Calculated properties

PBEsol + transition-state theory with r2SCAN vibrations run on aluminum vacancy on the aluminum-terminated (001) face of Ru₂Al₃ in the Os₂Al₃ structure, unreconstructed, termination with the lowest surface energy (remark: the same calculation in r2SCAN missed its lab check on pure metals' adatoms; uses lower magnetic states in which it wasn't relaxed) finished: log10 of the defect diffusion coefficient in cm²/s at 300 °C = -14.5, decimal logarithm of the thickness-weighted surface mass diffusivity δD in cm³/s at 100 °C in the stoichiometric crystal = -52.6, decimal logarithm of the thickness-weighted surface mass diffusivity δD in cm³/s at 300 °C in the stoichiometric crystal = -37.4, decimal logarithm of the thickness-weighted surface mass diffusivity δD in cm³/s at 400 °C in the stoichiometric crystal = -33.2
r²SCAN run on Ca-Zr co-doped wurtzite AlN with 8.33% Ca and 8.33% Zr on the cation sites, (0001) film, -1% epitaxial strain, one Al₄₀Ca₄Zr₄N₄₈ SQS supercell (remark: the same calculation in r2SCAN+rVV10 missed its lab check) finished: piezoelectric coupling coefficient kt^2 = 6.4 %
r²SCAN run on amorphous 3:1:1 indium-gallium-zinc oxide, O atom (bonded to 3 In and 1 Ga at 1.90 to 2.36 Å), pristine, quenched model 4 (remark: such values missed their lab check; a learned potential made the glass) finished: electric quadrupole coupling constant C_Q of the O-17 nucleus = -2.10 MHz, EFG tensor asymmetry = 0.69
LDA run on wurtzite AlN with B on 4.17% of the cation sites, (0001) film at -3% biaxial strain, one quasi-random Al46B2N48 cell, single domain (remark: not checked against measurements) finished: e33 = 1.08 C m⁻², e31 = -0.81 C m⁻², e15 = -0.57 C m⁻², substrate-clamped piezoelectric coefficient (e31,f) = -1.09 C m⁻²
HSE06 run on As dangling bond (backed by one Al, one Ga and one In) with added H near the interface of Al2O3 on As-terminated In0.5Ga0.5As(001), depth 0.8 Å in In₀.₅Ga₀.₅As from interface 2, between its lower As-terminated (001) face and Al₂O₃ (remark: one site in one model; shallow levels aren't counted; a lower structure may be missing) finished: stable charge state q for EF anywhere in the In₀.₅Ga₀.₅As band gap = 0.00 e
ωB97M-V//r2SCAN+rVV10 run on HCl adsorbed on a clean 4H-SiC (11-20) slab, adsorbed without dissociation, 0.93/nm² (remark: the same calculation in r2SCAN+rVV10 missed its lab check; at best metastable, as a reacted form is lower in r2SCAN+rVV10) finished: E_ads (negative for stable adsorption) = -0.53 eV
PBEsol on r2SCAN geometries run on Al at an Ti site in a-TiSi, unweighted average over sites (remark: not checked against measurements; a learned potential made the glass; some hops end in hardly any well; some hops differ from the host atom's; sites were chosen for an easy hop of the host's atom) finished: Q − Q_self for the vacancy hop, with Ti as the self-diffusing atom (barrier difference less binding) = -0.58 eV
r2SCAN-D4//ωB97X-D3(BJ) run on gas-phase abstraction Nb((CH3)3CN)(N(CH3)2)3 + H → Nb((CH3)3CN)(CH3NCH2)(N(CH3)2)2 + H2 (remark: the same calculation in ωB97M-V missed its lab check on transition metals' reaction enthalpies) finished: enthalpy change from reactants to products at 298 K = -76.3 kJ/mol
LDA run on Zn-Si co-doped wurtzite Al₀.₇₅Sc₀.₂₅N with 2.08% Zn and 2.08% Si on the cation sites, no applied stress, one SQS realization with cell contents Al₃₄Sc₁₂SiZnN₄₈ (remark: the same calculation in r2SCAN+rVV10 missed its lab check) finished: high-frequency dielectric constant perpendicular to the c axis = 5.19, ε∞ (E ∥ c) = 5.45
RPA@PBEsol//r2SCAN+rVV10 run on MoO2Cl2 adsorbed on bare monoclinic HfO2(001), coverage 0.95 per nm², intact (remark: not checked against measurements; partly dissociated, with a bond stretched by over 18%; the surface is metastable, as it has a lower form; at best metastable, as a reacted form is lower in r2SCAN+rVV10; a bond of the surface opens) finished: E_ads (negative for stable adsorption) = -3.65 eV
CCSD(T)//PBE0-D3(BJ) run on gas-phase reaction AsH3 + H2O → AsH2(OH) + H2 (remark: not checked against measurements) finished: reaction enthalpy change, ΔH_rxn (298 K) = 51.1 kJ/mol
HSE06 on r2SCAN+rVV10 geometries run on isolated slab with 6 metal-atom layers built from bulk P42/nmc ZrO₂ in the (001) orientation, hkl in the 3.6 × 3.6 × 5.2 Å cell setting, 1 NH₃/26 Å² adsorbed on each face (remark: not checked against measurements; the film left that phase as it relaxed, and what it became depends on the search; sensitive to the arrangement of H) finished: absolute difference in E_vac between the top and bottom surfaces = 0.04 eV
ωB97X-D3(BJ) run on transition state of the gas-phase silylation Cu(hfac)(vtms) + SiH4 → Cu(SiH3)(vtms) + Hhfac, singlet path; Hhfac: hexafluoroacetylacetone (enol), hfac: hexafluoroacetylacetonate, vtms: vinyltrimethylsilane, SiC5H12 finished: imag. freq. (abs. value) = 1217 cm^-1, copper–hydrogen interatomic distance for the additional bond joining the reactants = 1.82 angstrom, Mayer bond order for the additional inter-reactant Cu-H bond = 0.18, net Hirshfeld charge on the first reactant moiety = 0.16 e
r2SCAN+rVV10 run on amorphous Ta2O5, one H2 molecule, at one cell's bottleneck, in a ring of 5 Ta and 5 O atoms, centred 1.69 Å from the nearest atom of the undisturbed glass, closest contact H to O 1.92 Å, at the transition state (remark: a learned potential made the glass) finished: molecular Bader charge = 0.01 e, intramolecular bond distance = 0.743 angstrom, largest atomic displacement u_max (glass atoms only) = 0.46 angstrom, glass strain energy = 0.58 eV
optB88-vdW//r2SCAN+rVV10 run on bare TiN(100), reaction Ru(tmm)(CO)3 → Ru(tmm)(CO)2* + CO* (Ru(tmm)(CO)3 = tricarbonyl(trimethylenemethane)ruthenium) at a full inhibitor layer of pivalic acid (bound by tBuCOOH → C5H9O2* + ½ H2; 3.9 per nm²), less one molecule per cell,, 1.78 nm² cell (remark: not checked against measurements; from a constrained structure, not a true saddle) finished: ETS relative to the separated reactants = 1.90 eV, transition-state energy relative to the adsorbed state = 2.48 eV, ETS(inhibited) − ETS(uninhibited), each at its best site = 2.47 eV
HISS run on interstitial O₂ in a-InGaZnO with In:Ga:Zn = 4:1:1, next to a void, where at charge 0 it settles as triplet-state O₂, both O atoms lacking metal bonds, Fermi level at the bottom of the conduction band, O₂ gas as the reference state (remark: a learned potential made the glass; not checked against measurements, and a related check on crystals missed; without dispersion; one site in one model) finished: energy of formation for charge state 0 = 1.02 eV, energy of formation for charge state -1 = 0.13 eV, energy of formation for charge state -2 = -0.92 eV
r2SCAN + Kubo-Greenwood on PBEsol geometries run on Al3V in I4/mmm, randomly placed Al atoms on V sites, D022 structure, 6.2 per 100 lattice sites, or 25% of the V sites, atoms at rest, averaged over directions (remark: not checked against measurements; unreliable and perhaps mostly an artifact, as the method gives even the perfect crystal a sizable resistivity; the host has few or slow carriers, so it may be off severalfold) finished: ρ0 = 243 μΩ·cm, concentration-normalised residual resistivity of the defects = 39 μΩ cm per % of sites
binary-encounter-Bethe (BEB) theory on Hartree-Fock orbitals with an ωB97M-V threshold run on gaseous RuCl(CO)3, name: tricarbonylchlororuthenium (remark: not checked against measurements; Hartree-Fock's electronic state may differ from DFT's) finished: total cross section for ionization by electron impact at 70 eV = 15.2 Å², total cross section for ionization by electron impact at 100 eV = 15.3 Å², total cross section for ionization by electron impact at 200 eV = 12.9 Å², total cross section for ionization by electron impact at 500 eV = 7.91 Å², total cross section for ionization by electron impact at 1000 eV = 4.89 Å²
HSE06 run on wurtzite gallium(III) nitride, complex of a magnesium-on-gallium substitution and a gallium vacancy defect (Mg_Ga–v_Ga), charge -1, spin 3/2, about C1 symmetry, nucleus: Ga with 4 N at 1.93 to 1.95 Å, 5.15 Å from the atom with the most spin (remark: the sign means little, as η is near 1) finished: e²qQ/h for ⁶⁹Ga = -8.61 MHz, asymmetry parameter of the electric-field-gradient (EFG) tensor = 0.93
DD-RSH-CAM run on zinc-blende cadmium sulphide, chromium interstitial (Crᵢ) (remark: a lower state may be missing; this method missed its lab check on levels) finished: emission FWHM at 300 K for hole capture in charge state +1 = 0.43 eV
HSE06-D3(BJ)//r2SCAN+rVV10 run on amorphous SiO2 with 4.1 OH per nm², reaction O-[C5H13O2Si]* + HfCl4 → O-HfCl3* + [C5H13O2Si]Cl at a full inhibitor layer of trimethoxy(propyl)silane (bound by Si(nPr)(OMe)3 + H* → SiC5H13O2* + CH4O; 2.8 per nm²), less one molecule per cell,, 1.45 nm² cell (remark: not checked against measurements; one patch of a glass that a learned potential made; the separated products may be too high; the slab has a lower form) finished: reaction energy from the separated reactants to the separated products = -0.16 eV
r²SCAN run on an extra Mo atom in porous organosilicate glass (SiCOH) with two methyl groups to three Si, Fermi level at mid-gap (remark: not checked against measurements; the glass is a bond-switching model; a higher charge may be more stable) finished: thermodynamically stable charge state = 1 e
PBEsol run on perovskite SrTiO₃ supercell of 4 formula units with 1 Ti replaced by Sc and another 1 by Nb, lowest-energy configuration found, zero stress, space group P1 (remark: not checked against measurements) finished: calculated Eg = 2.35 eV
ωB97M-V//ωB97X-D3(BJ) run on gaseous WO(OMe), name: methoxooxotungsten (remark: the doublet is spin-contaminated, so the true gap may differ much) finished: E_elec(S = 1/2) − E_elec(S = 3/2) = 0.30 eV
r2SCAN+rVV10 run on AlF₃ bulk in R-3c, etch reaction AlF3(s) + Hacnac(g) → AlF2(acnac)(g) + HF(g) (acnac = 4-iminopent-2-en-2-olate) finished: overall reaction energy per atom removed = 2.35 eV
r²SCAN run on amorphous In-Zn oxide (In:Zn = 1:2), O atom (bonded to 2 In and 2 Zn; 3.16 Å from the defect) at an O vacancy holding one H (charge +1; as H on metal; the missing O was bonded to 4 In; nearest metals In at 1.9 Å, In at 2.2 Å, In at 2.5 Å, Zn at 2.9 Å and In at 2.9 Å) (remark: not checked against measurements; a learned potential made the glass; without the cell's charged background, about 0.2 eV higher per unit of positive charge; with the core hole its sign may differ) finished: initial-state O 1s core-level binding energy shift relative to the O average in the defect-free film = 0.12 eV, O 1s binding energy shift in the initial-state approximation, relative to the same atom without the defect = 0.23 eV
r²SCAN run on amorphous Ga-Zn-O with Ga:Zn = 1:2, O atom (bonded to 4 Zn at 1.85 to 2.02 Å), pristine, quenched model 1 (remark: such values missed their lab check; a learned potential made the glass) finished: electric quadrupole coupling constant C_Q of the O-17 nucleus = 2.12 MHz, EFG tensor asymmetry = 0.53
RPBE//r2SCAN+rVV10 run on clean Cu(111) surface after uptake of 13.7 S atoms/nm², removal of one surface atom as Cu(g), in-plane supercell area: 0.66 nm2 (remark: not checked against measurements; a rebuilt layer, which a real surface needn't reach; an upper bound) finished: lowest removal energy found among the sites, with any ligands supplied by the surface = 3.01 eV
r2SCAN-D4//ωB97X-D3(BJ) run on SiF₂(OSiH₃)⁻ + F dissociation channel of electron attachment to an isolated SiF₃(OSiH₃) molecule (remark: not checked against measurements) finished: thermochemical reaction threshold ΔE(0 K) = 4.84 eV
r²SCAN run on rhodium aluminide in #221, interstitial nitrogen (Nᵢ) diffusion (remark: not checked against measurements) finished: 3D migration energy barrier Em without zero-point correction = 0.17 eV, activation barrier for 3D migration including zero-point vibrational energy = 0.16 eV
r2SCAN-D4//ωB97X-D3(BJ) run on electron-impact cracking of ZnCl₂(AsH₃) gas to ZnCl₂⁺ + AsH₃ + 2e⁻ (remark: not checked against measurements) finished: thermochemical reaction threshold ΔE(0 K) = 11.58 eV
RPBE + transition-state theory with r2SCAN vibrations run on Si vacancy on Ni/Si-terminated fluorite NiSi2(110), ideal, unreconstructed surface (remark: the same calculation in r2SCAN missed its lab check on pure metals' adatoms; this ideal face wouldn't be stable in equilibrium) finished: log10 D of the defect itself, not weighted by its concentration, in cm²/s at 300 °C across [-110] = -9.9